Formula  Space group  System  experimental value  Method  Remark  Result
Pd2AgCu5  I4/mmm  neutral Ag vacancy, 32-atom cell, from the pure elements  -  PBEsol  -  defect formation energy 1.18 eV
CdGa2SnO6  C2/c  In substituting for Sn, 1 in 4  -  r2SCAN  -  lattice constant a 10.84 Å; lattice constant b 9.240 Å; lattice constant c 5.956 Å; mean distance from the doped site to its 6 nearest neighbours 2.173 Å; change in volume per atom 0.267 %
Sc2S3  #70  Se substitutional on S (Se(S)) (site 2 of 2), substitution level 1/24  undoped Sc2S3 (Fddd): band gap 2.8 eV  HSE06  -  computed widest gap near the Fermi level 1.946 eV; computed gap between filled and empty levels 1.946 eV
Ti2NbSn  #131  Ge substitutional on Sn (Ge(Sn)), substitution level 1/8  -  PBEsol  -  density of states within about 0.4 eV of the Fermi level 1.355 states/eV per atom
HfTaSSe3  #156  neutral Ta on the Hf site (Ta(Hf)), 24-atom cell, μi = μi(pure element)  -  HSE06+D3(BJ)  doubtful: it includes the strain energy of another functional's geometry  defect formation energy 2.06 eV
Hf3NbN4  R-3m  -  -  HISS  doubtful  density of states within about 0.4 eV of the Fermi level 0.274 states/eV per atom
LaRhNiSnSb  #129  (100) slab, d_slab = 4.4 Å  -  HSE12s+SOC  -  work function 3.97 eV
Ti2Se3  #11  -  -  PET-OMat-S (machine-learned potential)  -  energy of formation -1.18 eV per atom